With GFN1-xTB (tight binding), we obtain for GeSi3 [Imm2] (+1% biaxial strain in the (010) plane) a cell volume per atom of 22.9 Å³ per atom.